When Zr2GaSb3 (P-4m2, tetragonal) is calculated with OFR2, the cell volume per atom is 22 Å3/atom.